Simulation summary

Formula, Symmetry, Functional, Result
Pt2VGe, Pmma, r2SCAN meta-GGA, d(log moment)/d(log volume) 2.68; K 177 GPa
GaIrVLi, "F4̄3m, cubic", r2SCAN meta-GGA, volume 13.1 Å^3/atom
FeTlSe₂, "C2/m, monoclinic", r2SCAN+rVV10, effective mass of holes in the b direction 0.86 m0; effective mass of holes in the a direction 1.1 m0; hole effective mass mh* normal to the (001) plane 2.6 m0
C₆H₄PbS₂, "P2₁/c, monoclinic", r2SCAN+rVV10, average net Bader charge per Pb atom 1.09 e; average net Bader charge per C atom -0.07 e; average net Bader charge per H atom 0.06 e; average net Bader charge per S atom -0.46 e
AgMgSr, "P6̄2m, hexagonal", r2SCAN meta-GGA, ε1 at 633 nm -11; ε″(633 nm) 7.7
Cu₃CaCs₂F₁₂, "R3̄m, rhombohedral", r2SCAN meta-GGA, electron occupation of the 5p subshell per cesium atom 6.0; band center ε_5p − EF of occupied Cs states -6.52 eV; electron occupation of the 3d subshell per copper atom 8.8; band center ε_3d − EF of occupied Cu states -3.90 eV; electron occupation of the 2p subshell per fluorine atom 5.7; band center ε_2p − EF of occupied F states -3.69 eV
Fe₂TaSc₂, "Cmmm, orthorhombic", r2SCAN meta-GGA, magnetic moment per atom 0.00 Bohr magnetons per atom
Cu₅Eu, "P6/mmm, hexagonal", r2SCAN meta-GGA, interband contribution to ε2 at 0.5 eV 111; interband contribution to ε2 at 0.75 eV 61; interband contribution to ε2 at 1 eV 34; interband contribution to ε2 at 1.25 eV 22; interband contribution to ε2 at 1.5 eV 16; interband contribution to ε2 at 2 eV 10